First-principles data

According to r²SCAN+D3(BJ), monoclinic Cu11Ga3 [Pm] has a density of states within about 0.4 eV of the Fermi level of 0.279 states/eV per atom.
At the DFT (LDA) level, orthorhombic Co5Cr2Mo [Cmmm] shows a density of states within about 0.4 eV of the Fermi level of 1.336 states/eV per atom.